Formula; Symmetry; Theory; Alloy formation enthalpy from the F-43m parent compounds SiGe and SnGe [meV/atom]
SnSiGe2; P-4m2; MACE-MPA-0 (machine-learned potential); 54.11